Computed values

Y4RhSn8 (space group Pmm2) | DFT (r2SCAN) | energy of formation: -0.65 eV per atom